- cubic RhCoCdAl intermetallic in F-43m, #216: r2SCAN meta-GGA ν (Hill average) 0.331, polycrystalline longitudinal sound velocity 5.460 km s⁻¹, speed of sound (shear waves, polycrystal) 2.742 km s⁻¹, elastic-constant Debye temperature T$_{D}$ 379.5 K